First-principles data

1. cobalt disilicide (CoSi2) (Fm-3m), random vacancies on the Co sublattice, mean over directions with stationary atoms, defect-to-lattice-site ratio 5.8:100, or 17% of the cobalt positions: r2SCAN + Kubo-Greenwood on PBEsol geometries (remark: not checked against measurements) residual resistivity 55.0 μΩ cm, residual resistivity per defect concentration 9.5 μΩ cm per % of sites
2. vanadium trialuminide (Al3V) (I4/mmm), aluminum atoms randomly occupying vanadium lattice sites, D0₂₂-type, defect concentration 25% on the vanadium sublattice, 6.2 per 100 sites overall, no phonons, direction-averaged: r2SCAN + Kubo-Greenwood on PBEsol geometries (remark: not checked against measurements; unreliable and perhaps mostly an artifact, as the method gives even the perfect crystal a sizable resistivity; the host has few or slow carriers, so it may be off severalfold) residual resistivity 243 μΩ cm, residual resistivity per defect concentration 39 μΩ cm per % of sites
3. amorphous W36Si24N40, melt-quenched, atoms at rest: LDA + Kubo-Greenwood on PBEsol geometries (remark: the same calculation in r2SCAN missed its lab check on glasses; the true value may be far higher, owing to localization; such Si-rich glasses come out far too low; a learned potential made the glass) residual resistivity 405 μΩ cm
4. tantalum disilicide (TaSi2) (P6222), random distribution of interstitial oxygen, defect-to-lattice-site ratio 12.2:100, frozen ions, orientationally averaged: r2SCAN + Kubo-Greenwood on PBEsol geometries (remark: not checked against measurements; the interstitials may not be on their most stable site; another site could change it twofold or more) residual resistivity 270 μΩ cm, residual resistivity per defect concentration 22 μΩ cm per % of sites
5. PdAl (P213), anti-site disordering, long-range order parameter S = 0.00, with 1 fully ordered and 0 fully disordered, static lattice, directionally averaged: r2SCAN + Kubo-Greenwood on PBEsol geometries (remark: not checked against measurements; the lattice partly rebuilt itself on relaxing; a cell changed shape, which a film might not allow) residual resistivity 116 μΩ cm
6. TiAl (P4/mmm), randomly placed interstitial O atoms, 11.8 per 100 lattice sites, atoms at rest, averaged over directions: r2SCAN + Kubo-Greenwood on PBEsol geometries (remark: not checked against measurements) residual resistivity 112 μΩ cm, residual resistivity per defect concentration 9.5 μΩ cm per % of sites
7. nickel monosilicide (NiSi) (Pnma), random distribution of interstitial hydrogen, defect-to-lattice-site ratio 6.2:100, frozen ions, orientationally averaged: r2SCAN + Kubo-Greenwood on PBEsol geometries (remark: not checked against measurements; the extrapolation to zero broadening is over 20% unsure; may be somewhat high, as the method gives the perfect crystal a resistivity too) residual resistivity 4.4 μΩ cm, residual resistivity per defect concentration 0.70 μΩ cm per % of sites
8. Ta36Si24N40 (amorphous), liquid-quenched, without atomic vibrations: r2SCAN + Kubo-Greenwood on PBEsol geometries (remark: this method missed its lab check on glasses; the true value may be far higher, owing to localization; such Si-rich glasses come out far too low; a learned potential made the glass) residual resistivity 348 μΩ cm
9. palladium silicide (Pd2Si) (P-62m), random distribution of interstitial oxygen, defect-to-lattice-site ratio 12.2:100, frozen ions, orientationally averaged: PBEsol + Kubo-Greenwood (remark: not checked against measurements; from only two cells; part may come from the host's own distortion; the lattice partly rebuilt itself on relaxing; a cell changed shape, which a film might not allow) residual resistivity 194 μΩ cm, residual resistivity per defect concentration 16 μΩ cm per % of sites
10. niobium disilicide (NbSi2) (P6222), random vacancies on the Nb sublattice, mean over directions with stationary atoms, defect-to-lattice-site ratio 5.8:100, or 17% of the niobium positions: PBEsol + Kubo-Greenwood (remark: not checked against measurements) residual resistivity 204 μΩ cm, residual resistivity per defect concentration 35 μΩ cm per % of sites
11. LuSi (Cmcm), randomly placed Lu vacancies, 6.2 per 100 lattice sites, or 12% of the Lu sites, atoms at rest, averaged over directions: PBEsol + Kubo-Greenwood (remark: not checked against measurements) residual resistivity 128 μΩ cm, residual resistivity per defect concentration 20 μΩ cm per % of sites
12. Ta2N (P-3m1), randomly placed Mo atoms on Ta sites, 12.1 per 100 lattice sites, or 18% of the Ta sites, atoms at rest, averaged over directions: LDA + Kubo-Greenwood on PBEsol geometries (remark: not checked against measurements; a cell changed shape, which a film might not allow) residual resistivity 41.8 μΩ cm, residual resistivity per defect concentration 3.4 μΩ cm per % of sites